PBEsol on HSE06 geometries gives a defect pair of substitutional palladium and hydrogen in an interstitial position (Pd_Si–H_i) in diamond cubic elemental silicon (charge 0, spin 1/2, about C1 symmetry, nucleus: Si with 3 Si at 2.33 to 2.37 Å, 1 Pd at 2.41 Å and 1 H at 2.57 Å, with the most spin) (remark: the isotropic part lacks core polarization) an isotropic ²⁹Si hyperfine coupling a of -103 MHz and an axial ²⁹Si hyperfine coupling b (A∥ = a + 2b) of -22.6 MHz.